the Mo-rich antiphase boundary on (0 0 1) with displacement vector 1/3[0 0 -1] in C11b MoSi2 was studied in PBEsol (remark: not checked against measurements), where its antiphase boundary energy at the chemical potential of elemental Si equals 2.744 J/m2.